DFT results

With r²SCAN, against HSE06's band edges, we obtain for the point defect Be(Al) in KAlO2 in Pbca a defect's deepest level, from the nearer band edge of 2.23 eV, a defect's acceptor level, above the valence-band top of 2.23 eV, a defect's classical barrier to capture of 1.14 eV and a peak energy of the acceptor's emission of 2.39 eV.
With HSE06, we obtain for Au2SnO3 in P212121 a computed band gap of 1.32 eV.
Calculations on LiFeO2 in P41212 with r²SCAN+U yield a net magnetic moment of 0.00 μB/atom.
With HSE06, we obtain for Cu2CdSn3S8 in P4332 a computed least direct gap of 1.86 eV and a computed band gap with spin-orbit coupling of 1.63 eV.
Calculations on the (112) surface of Pt5SnP in P4/mmm with r2SCAN yield a surface energy of 1.15 J/m2.
Calculations on Nd3Si6N11 in P4bm with the study of doping limits (r²SCAN, against HSE06's band edges) yield a n-type doping limit below the conduction-band bottom of 0.49 eV and a p-type doping limit above the valence-band top of 0.89 eV.
With r2SCAN, we obtain for Hf3TaRu4 in P4/mmm (remark: 62% if the elements aren't told apart) a share of the equilibrium shape on its main form of face of 41.1 %.
With r²SCAN+rVV10, we obtain for Ba2BiInS5 (112) in Cmc21 a surface energy of 0.70 J/m2.
With r2SCAN, we obtain for the point defect C(i) in La2MgNbO6 in P21/c a binding energy of one added C atom of -3.12 eV, a volume that one added C atom takes up of 9.2 Å³ and a change of the cell's net moment with one C atom added of -2 μB.
With G0W0@r²SCAN, we obtain for RbGe3As3 in Pnma (atoms: as cut) a computed band gap by G0W0 of 1.36 eV.
Calculations on antiperovskite Ca3PbO (110) with r2SCAN (remark: may be polar) yield a surface energy of 1.33 J/m2.
With r2SCAN, we obtain for the (010) surface of Cu9Al27SbAs17Se18 in Pmm2 (remark: may be polar) a surface energy of 0.70 J/m2.
With PBEsol, we obtain for Sm8Pd7InSb16 in I-4m2 (remark: 4f moments left out) a net magnetic moment of 0.00 μB/atom.
Calculations on K2Cd3SiP4 in P-3m1 with r2SCAN yield a computed least direct gap of 0.68 eV.
With the RPA on parting layers (on PBEsol's orbitals, with r²SCAN+rVV10's spacing and relaxation), we obtain for HfP2O6F2 in P-3m1 an exfoliation energy by the RPA of 9.1 meV/Å².
Calculations on Tl3BiTe in P21/m with r2SCAN yield a volume of 35.6 Å³/atom.
With r²SCAN+rVV10, we obtain for Cu9Se8 in R3m a net magnetic moment of 0.00 μB/atom.
Calculations on In2Zr3Te6 (010) in C2/m with RPBE (remark: relaxed again to a volume 9% larger than its try's) yield an adsorption energy of OH by RPBE of -1.15 eV.
With r2SCAN, we obtain for SrGa2Se4 in Cccm a volume of 27.2 Å³/atom.
Calculations on Nb4O5 (201) in P42/nmc with BEEF-vdW, on RPBE's structures yield an adsorption energy of CO by BEEF-vdW of -2.73 eV.
With r2SCAN, we obtain for CuPdF4 in C2/m a density of 5.33 g/cm³, an energy above competing phases of 8 meV/atom and a cohesive energy of 3.51 eV/atom.
Calculations on ZnMnF6 in R-3 with r²SCAN+U yield a bulk modulus of 36 GPa.
Calculations on LaCu5Sn in P63/mmc (slab: large) with RPBE (remark: +0.99 eV on another face) yield an adsorption energy of H less that of O by RPBE of 1.22 eV.
Calculations on the (0001) surface of La3Al4Si6 in P-3m1 with r2SCAN (remark: on the second side of (0001), next to Al and Si) yield a barrier to splitting gaseous H2 in r2SCAN of 0.691 eV, a transition-state energy for splitting H2 in r2SCAN of 0.69 eV and an energy of H2's fragments side by side in r2SCAN of -0.07 eV.
With r2SCAN, we obtain for the (20-21) surface of Y3In in P63/mmc a surface energy of 0.99 J/m2.
Calculations on SiAs (0001) in P63/mmc (against: water) with band alignment (HSE06, as a correction to r²SCAN+rVV10) yield a margin for making hydrogen at pH 7 by HSE06 of -0.06 eV, a margin for making oxygen at pH 7 by HSE06 of -0.21 eV and a limiting margin for splitting neutral water by HSE06 at the most stable face of -0.21 eV.
Calculations on the (11-21) surface of Zr6PtSb2 in P-62m with r2SCAN yield a surface energy of 1.62 J/m2.
Calculations on the neutral point defect V(Te) in CuGa3As2Te2 in P-4m2 (in the tellurium-rich limit) with r²SCAN+rVV10 yield a formation energy of 2.50 eV.
With r2SCAN, we obtain for MgZnSeS in P3m1 an electronic permittivity by r2SCAN of 4.92.
With HSE06, we obtain for CaTaO2N in Pnma a computed band gap of 1.87 eV. When CaTaO2N (Pnma) is measured, the optical gap is 2.4 eV (perovskite, powder, from absorption onset wavelength, diffuse reflectance).
With r²SCANh, we obtain for In31TiN32 in Pm-3m a volume of 12.5 Å³/atom.
With r²SCAN+rVV10, we obtain for In2Se in P-3m1 a formation energy of -0.39 eV/atom.